Within r2SCAN+rVV10, CuFeSe2 (R3m) is found to have a formation energy of -0.30 eV per atom. Within HSE06 hybrid DFT, Na5CoO4F2 (P-1) is found to have a formation energy of -1.75 eV per atom.